We ran r2SCAN on platinum ruthenium nickel germanide (PtRu$_{2}$NiGe$_{4}$) in No. 6 and found that its D$_{calc}$ is 10.40 g/cm3, its mean nearest-neighbor separation is 2.443 Å, its a-axis length is 5.633 Å, its lattice constant b is 3.257 Å, its unit-cell edge length c is 6.496 Å and its conventional unit-cell parameter β is 90.11 degrees.

When lanthanum cobalt antimonide (LaCoSb) in No. 109 is calculated with r2SCAN, the D$_{calc}$ is 7.458 g/cm3, the mean nearest-neighbor separation is 2.738 Å, the a-axis length is 4.374 Å, the unit-cell edge length c is 14.88 Å and the average Sb-site bond length (3 nearest neighbors) is 2.503 Å.

When Ti2ZnRh5 in I4/mmm is calculated with r2SCAN, the D$_{calc}$ is 10.04 g/cm3, the mean nearest-neighbor separation is 2.672 Å, the a-axis length is 5.554 Å, the unit-cell edge length c is 7.247 Å and the average Zn-site bond length (12 nearest neighbors) is 2.707 Å.

When intermetallic WCu$_{4}$ in No. 87 is calculated with PBEsol, the D$_{calc}$ is 11.87 g/cm3, the mean nearest-neighbor separation is 2.494 Å, the a-axis length is 5.639 Å, the unit-cell edge length c is 3.856 Å and the average Cu-site bond length (12 nearest neighbors) is 2.590 Å.

When cesium cadmium bismuth bromide (CsCdBiBr$_{6}$) in No. 163 is calculated with HSE06, the D$_{calc}$ is 4.061 g/cm3, the mean nearest-neighbor separation is 2.907 Å, the a-axis length is 7.370 Å, the unit-cell edge length c is 16.23 Å and the average Cd-site bond length (6 nearest neighbors) is 2.802 Å.

We ran r2SCAN on intermetallic ScRh$_{4}$Al$_{3}$ in No. 47 and found that its D$_{calc}$ is 7.961 g/cm3, its mean nearest-neighbor separation is 2.592 Å, its a-axis length is 3.073 Å, its lattice constant b is 4.273 Å, its unit-cell edge length c is 8.538 Å and its average Al-site bond length (14 nearest neighbors) is 2.796 Å.

We ran r²SCAN+D3(BJ) on Bi$_{2}$Se$_{2}$Te in No. 160 and found that its D$_{calc}$ is 7.577 g/cm3, its mean nearest-neighbor separation is 2.971 Å, its a-axis length is 4.223 Å, its unit-cell edge length c is 29.95 Å and its closest interatomic contact involving bismuth is 2.873 Å. When Bi2Se2Te (skippenite, R-3m) is measured, the density is 7.94 g/cm³ (calculated from X-ray cell).

When mercury gallium fluoride (HgGaF$_{5}$) in No. 71 is calculated with r2SCAN, the D$_{calc}$ is 5.884 g/cm3, the mean nearest-neighbor separation is 1.930 Å, the a-axis length is 3.844 Å, the lattice constant b is 6.617 Å, the unit-cell edge length c is 8.106 Å and the average Hg-site bond length (2 nearest neighbors) is 2.183 Å.

We ran PBEsol on intermetallic VCo$_{3}$ in No. 139 and found that its D$_{calc}$ is 8.944 g/cm3, its mean nearest-neighbor separation is 2.456 Å, its a-axis length is 3.473 Å, its unit-cell edge length c is 7.010 Å and its average V-site bond length (12 nearest neighbors) is 2.463 Å.

When intermetallic Sc$_{3}$Zn in No. 221 is calculated with PBEsol, the D$_{calc}$ is 4.080 g/cm3, the mean nearest-neighbor separation is 3.066 Å, the a-axis length is 4.336 Å and the average Zn-site bond length (12 nearest neighbors) is 3.066 Å.

We ran r²SCAN+rVV10 on PtSe$_{2}$O$_{8}$ in No. 12 and found that its D$_{calc}$ is 4.922 g/cm3, its mean nearest-neighbor separation is 1.698 Å, its a-axis length is 12.68 Å, its lattice constant b is 5.392 Å, its unit-cell edge length c is 4.747 Å and its conventional unit-cell parameter β is 90.89 degrees.

When Pb$_{3}$Mg$_{3}$S$_{2}$Se$_{4}$ in No. 8 is calculated with r2SCAN, the D$_{calc}$ is 4.902 g/cm3, the mean nearest-neighbor separation is 2.592 Å, the a-axis length is 15.89 Å, the lattice constant b is 4.259 Å, the unit-cell edge length c is 10.76 Å and the conventional unit-cell parameter β is 91.59 degrees.